Computed values

Within HSE06, In3Ni4Sn3 (P2/m) (1:1 superlattice) is found to have an enthalpy of formation of -0.20 eV atom⁻¹.

Within TPSS, M-type lutetium orthotantalate (C2/c) (remark: doubtful: it includes the strain energy of another functional's geometry) is found to have an enthalpy of formation of -3.28 eV atom⁻¹.